Computed values

the reaction of adsorbed MoO(OH)Cl$_2$ with adsorbed hydrogen to form adsorbed MoOCl$_2$ and adsorbed H$_2$O on Mo/Si-terminated tetragonal MoSi$_2$(110) was studied in harmonic transition-state theory on optB88-vdW//rev-vdW-DF2 (remark: the same calculation in rev-vdW-DF2 missed its lab check on barriers; the saddle is only one stage's, and another may be higher; DFT didn't follow the whole path), where its lg(k$_f$/s⁻¹) at 200 °C, site-normalised, unit coverages equals -2.8, its lg(k$_f$/s⁻¹) at 300 °C, site-normalised, unit coverages equals -0.1, its lg(k$_f$/s⁻¹) at 400 °C, site-normalised, unit coverages equals 1.8 and its lg(k$_{rev}$/s⁻¹) at 300 °C, site-normalised, unit coverages equals 4.6. the reaction Ir(C2H4)(Cp)* → Ir(Cp)* + C2H4* on Ir(111) was studied in harmonic transition-state theory on rev-vdW-DF2 (remark: this method missed its lab check on barriers; an adsorbate's ring lies on the surface, and has nearly left its metal; the barrier may be far too high, as the path may not begin at the reactant's lowest pose), where its decadic logarithm of the forward rate coefficient in s⁻¹ at 200 °C equals 3.3, its decadic logarithm of the forward rate coefficient in s⁻¹ at 300 °C equals 5.2 and its decadic logarithm of the forward rate coefficient in s⁻¹ at 400 °C equals 6.5. the reaction Ru(chd)(CO)3* → Ru(chd)(CO)2* + CO* on Al-terminated RuAl(100) precovered with 22.3 Ru per nm² (1.61 nm² cell, chd: 1,3-cyclohexadiene) was studied in harmonic transition-state theory on rev-vdW-DF2 (remark: this method missed its lab check on clean surfaces' barriers; the surface itself rearranges; the layer rearranges into a higher form than its reference, and a lower one may exist; an adsorbate's ring lies on the surface, and has nearly left its metal; it may split as it lands; the barrier may be too high, as the path starts above the reactants' lowest state; the search may have missed a lower arrangement of the layer; may be too fast, as any rise to the separated fragments isn't counted), where its decadic logarithm of the forward rate coefficient in s⁻¹ at 200 °C equals 7.6, its decadic logarithm of the forward rate coefficient in s⁻¹ at 300 °C equals 8.6 and its decadic logarithm of the forward rate coefficient in s⁻¹ at 400 °C equals 9.3. Within harmonic transition-state theory on rev-vdW-DF2, the reaction MoO(PhEt)* → MoO* + PhEt* on Mo(321) (PhEt: ethylbenzene) (remark: this method missed its lab check on barriers; an adsorbate's ring lies on the surface, and has nearly left its metal) is found to have a decadic logarithm of the forward rate coefficient in s⁻¹ at 200 °C of 4.3, a decadic logarithm of the forward rate coefficient in s⁻¹ at 300 °C of 5.8 and a decadic logarithm of the forward rate coefficient in s⁻¹ at 400 °C of 6.8. Within harmonic transition-state theory on optB88-vdW//rev-vdW-DF2, the reaction Ni(CH3CH(CH3)NCHCHNC(CH3)CH3)(iPr-dad)* → Ni(iPr-dad)* + CH3CH(CH3)NCHCHNC(CH3)CH3* on Ni/Si-terminated NiSi(010) (axes b < a < c) (iPr-dad: 1,4-diisopropyl-1,4-diazabutadiene) (remark: the same calculation in rev-vdW-DF2 missed its lab check on barriers) is found to have a decadic logarithm of the forward rate coefficient in s⁻¹ at 200 °C of 10.2, a decadic logarithm of the forward rate coefficient in s⁻¹ at 300 °C of 10.7 and a decadic logarithm of the forward rate coefficient in s⁻¹ at 400 °C of 11.1. Within harmonic transition-state theory on optB88-vdW//rev-vdW-DF2, the conversion of adsorbed Ru(acac)2(CO)$_2$ into adsorbed Ru(CH$_3$C(O)CHC(CH$_2$)O)(acac)(CO)$_2$ plus adsorbed H on Ru(0001) covered beforehand with 13.2 Al per nm² (1.59 nm² cell, acac: acetylacetonate) (remark: the same calculation in rev-vdW-DF2 missed its lab check on clean surfaces' barriers; the surface itself rearranges; the search may have missed a lower arrangement of the layer; may be too fast, as any rise to the separated fragments isn't counted) is found to have a decadic logarithm of the forward rate coefficient in s⁻¹ at 200 °C of -0.6, a decadic logarithm of the forward rate coefficient in s⁻¹ at 300 °C of 1.9, a decadic logarithm of the forward rate coefficient in s⁻¹ at 400 °C of 3.6 and a log10 of the reaction probability per gas-surface collision at 300 °C of 0.0. Al(CH$_3$)$_3$* decomposition into Al(CH$_3$)$_2$* and CH$_3$* on the Rh(111) surface carrying 1.9 acac groups per nm² (1.57 nm² cell, acac: acetylacetonate) was studied in harmonic transition-state theory on rev-vdW-DF2 (remark: this method missed its lab check on clean surfaces' barriers; an adsorbed state may be short-lived; may be too fast, as any rise to the separated fragments isn't counted), where its decadic logarithm of the forward rate coefficient in s⁻¹ at 200 °C equals 12.0, its decadic logarithm of the forward rate coefficient in s⁻¹ at 300 °C equals 12.2 and its decadic logarithm of the forward rate coefficient in s⁻¹ at 400 °C equals 12.2. *Hf(NH$_2$)I$_3$ + *H → *Hf(NH$_2$)I$_2$ + *HI on the mixed Hf/N-terminated HfN(100) surface was studied in harmonic transition-state theory on RPBE//rev-vdW-DF2 (remark: freeing the products takes more than this barrier; a reactant or product has no intact minimum), where its lg(k$_f$/s⁻¹) at 200 °C, site-normalised, unit coverages equals -15.3, its lg(k$_f$/s⁻¹) at 300 °C, site-normalised, unit coverages equals -10.2 and its lg(k$_f$/s⁻¹) at 400 °C, site-normalised, unit coverages equals -6.7. Within harmonic transition-state theory on optB88-vdW//rev-vdW-DF2, the reaction Zr(C2H4)Cp2Cl* → ZrCp2Cl* + C2H4* on Al-terminated D023-ZrAl3(110) (remark: the same calculation in rev-vdW-DF2 missed its lab check on barriers; a lower path, on which other bonds change too, may exist; the barrier may be far too high, as the path may not begin at the reactant's lowest pose) is found to have a decadic logarithm of the forward rate coefficient in s⁻¹ at 200 °C of 6.0, a decadic logarithm of the forward rate coefficient in s⁻¹ at 300 °C of 7.1, a decadic logarithm of the forward rate coefficient in s⁻¹ at 400 °C of 7.9 and a lg(k$_{rev}$/s⁻¹) at 300 °C, site-normalised, unit coverages of 2.0. the surface reaction BF(ads) → B(ads) + F(ads) on Pt(111) was studied in harmonic transition-state theory on r²SCAN+rVV10//rev-vdW-DF2 (remark: the same calculation in rev-vdW-DF2 missed its lab check on barriers), where its decadic logarithm of the forward rate coefficient in s⁻¹ at 200 °C equals -18.8, its decadic logarithm of the forward rate coefficient in s⁻¹ at 300 °C equals -13.3, its decadic logarithm of the forward rate coefficient in s⁻¹ at 400 °C equals -9.4 and its lg(k$_{rev}$/s⁻¹) at 300 °C, site-normalised, unit coverages equals 9.3. Within harmonic transition-state theory on rev-vdW-DF2, the reaction RhCl(CO)$_2$* → Rh(CO)$_2$* + Cl* on Al/Rh-terminated RhAl(110) precovered with 5.9 Cl per nm² (cell cross-section 1.01 nm^2) (remark: this method missed its lab check on clean surfaces' barriers; an adsorbed state may be short-lived; the saddle has no imaginary mode on a rigid slab; may be too fast, as any rise to the separated fragments isn't counted) is found to have a decadic logarithm of the forward rate coefficient in s⁻¹ at 200 °C of 12.7, a decadic logarithm of the forward rate coefficient in s⁻¹ at 300 °C of 12.6 and a decadic logarithm of the forward rate coefficient in s⁻¹ at 400 °C of 12.6. loss of one H atom from adsorbed CH$_3$O to the surface, forming HCHO* and H*, on Al-terminated NiAl(100) was studied in harmonic transition-state theory on optB88-vdW//rev-vdW-DF2 (remark: the same calculation in rev-vdW-DF2 missed its lab check on barriers), where its decadic logarithm of the forward rate coefficient in s⁻¹ at 200 °C equals -0.7, its decadic logarithm of the forward rate coefficient in s⁻¹ at 300 °C equals 1.6, its decadic logarithm of the forward rate coefficient in s⁻¹ at 400 °C equals 3.3 and its lg(k$_{rev}$/s⁻¹) at 300 °C, site-normalised, unit coverages equals 0.0. Within harmonic transition-state theory on RPBE//rev-vdW-DF2, the elementary step CH$_4$* → CH$_3$* + H* on the CH$_3$-precovered (7.8 per nm²) Si-terminated NbSi$_2$(10$\bar{1}$2) surface (cell cross-section 1.53 nm^2) (remark: the surface itself rearranges; may include a further rebuilding of the surface) is found to have a decadic logarithm of the forward rate coefficient in s⁻¹ at 200 °C of -5.8, a decadic logarithm of the forward rate coefficient in s⁻¹ at 300 °C of -3.1, a decadic logarithm of the forward rate coefficient in s⁻¹ at 400 °C of -1.2 and a log10 γ (reaction probability per gas-phase collision with the surface, no blocking by the layer, 300 °C) of -16.9. Within harmonic transition-state theory on RPBE//rev-vdW-DF2, TaF$_5$* → TaF$_4$* + F* on the Al-terminated Al$_3$Ta(110) surface with 7.2 CH$_3$/nm² preadsorbed (cell cross-section 1.4 nm^2) (remark: an adsorbed state may be short-lived; the layer has a lower arrangement that the search missed; the saddle has no imaginary mode on a rigid slab; the layer rearranges into a lower form than its reference; may be too fast, as any rise to the separated fragments isn't counted; the reactant is unbound in this method, so this means little) is found to have a decadic logarithm of the forward rate coefficient in s⁻¹ at 200 °C of 9.8, a decadic logarithm of the forward rate coefficient in s⁻¹ at 300 °C of 10.3 and a decadic logarithm of the forward rate coefficient in s⁻¹ at 400 °C of 10.7. Within harmonic transition-state theory on optB88-vdW//rev-vdW-DF2, SiCl$_4$(a) → SiCl$_3$(a) + Cl(a) on Si-terminated Mo$_3$Si(110) predosed to a coverage of 11.8 N atoms/nm² (cell cross-section 1.35 nm^2) (remark: the same calculation in rev-vdW-DF2 missed its lab check on clean surfaces' barriers; the surface itself rearranges; the layer rearranges into a lower form than its reference; the layer has a lower arrangement that the search missed; counts from the reactant's rearranged layer; may include a further rebuilding of the surface) is found to have a decadic logarithm of the forward rate coefficient in s⁻¹ at 200 °C of 7.4, a decadic logarithm of the forward rate coefficient in s⁻¹ at 300 °C of 8.2 and a decadic logarithm of the forward rate coefficient in s⁻¹ at 400 °C of 8.8. Within harmonic transition-state theory on rev-vdW-DF2, the reaction CoCp2* → Co(cyclo[CCHCHCHCH])(Cp)* + H* on Co/Si-terminated CoSi(100) precovered with 14.1 Si per nm² (1.56 nm² cell) (remark: this method missed its lab check on clean surfaces' barriers; may be too fast, as any rise to the separated fragments isn't counted) is found to have a decadic logarithm of the forward rate coefficient in s⁻¹ at 200 °C of 7.7, a decadic logarithm of the forward rate coefficient in s⁻¹ at 300 °C of 8.5, a decadic logarithm of the forward rate coefficient in s⁻¹ at 400 °C of 9.2 and a log10 of the reaction probability per gas-surface collision at 300 °C of -0.3. the reaction H2* → 2 H* on Ni-terminated δ-Ni2Si(100) (axes b < a < c) precovered with 13.4 Si per nm² (cell cross-section 1.05 nm^2) was studied in harmonic transition-state theory on optB88-vdW//rev-vdW-DF2 (remark: the same calculation in rev-vdW-DF2 missed its lab check on clean surfaces' barriers), where its decadic logarithm of the forward rate coefficient in s⁻¹ at 200 °C equals 1.9, its decadic logarithm of the forward rate coefficient in s⁻¹ at 300 °C equals 3.2, its decadic logarithm of the forward rate coefficient in s⁻¹ at 400 °C equals 4.2 and its log10 of the reaction probability per gas-surface collision at 300 °C equals -8.1. the reaction CoCp(CO)2* → Co(CO)2* + (Cp)* on Si-terminated CoSi2(111) precovered with 2.7 N(CH3)2 per nm² (cell cross-section 1.49 nm^2) was studied in harmonic transition-state theory on optB88-vdW//rev-vdW-DF2 (remark: the same calculation in rev-vdW-DF2 missed its lab check on clean surfaces' barriers; a lower path may have been missed; the saddle is mainly another motion than the bond's breaking; may be too fast, as any rise to the separated fragments isn't counted; DFT didn't follow the whole path), where its decadic logarithm of the forward rate coefficient in s⁻¹ at 200 °C equals 3.8, its decadic logarithm of the forward rate coefficient in s⁻¹ at 300 °C equals 5.6, its decadic logarithm of the forward rate coefficient in s⁻¹ at 400 °C equals 6.9 and its log10 γ (reaction probability per gas-phase collision with the surface, no blocking by the layer, 300 °C) equals -1.5. the ligand-dissociation step Co(cyclo[CCHCHCHCH])* ⟶ Co* + cyclo[CCHCHCHCH]* at the Co(0001) surface was studied in harmonic transition-state theory on optB88-vdW//rev-vdW-DF2 (remark: the same calculation in rev-vdW-DF2 missed its lab check on barriers; an adsorbate's ring lies on the surface, and has nearly left its metal; the saddle has no imaginary mode on a rigid slab), where its decadic logarithm of the forward rate coefficient in s⁻¹ at 200 °C equals 4.9, its decadic logarithm of the forward rate coefficient in s⁻¹ at 300 °C equals 6.3 and its decadic logarithm of the forward rate coefficient in s⁻¹ at 400 °C equals 7.2. the reaction Al(Me-amd)Cl2* → Al(Me-amd)Cl* + Cl* on Al/Cu-terminated η2-CuAl(001) (axes b < c < a) (Me-amd: N,N'-dimethylacetamidinate) was studied in harmonic transition-state theory on rev-vdW-DF2 (remark: this method missed its lab check on barriers), where its decadic logarithm of the forward rate coefficient in s⁻¹ at 200 °C equals 9.4, its decadic logarithm of the forward rate coefficient in s⁻¹ at 300 °C equals 9.9, its decadic logarithm of the forward rate coefficient in s⁻¹ at 400 °C equals 10.3, its lg(k$_{rev}$/s⁻¹) at 300 °C, site-normalised, unit coverages equals 5.5 and its log10 of the reaction probability per gas-surface collision at 300 °C equals 0.0.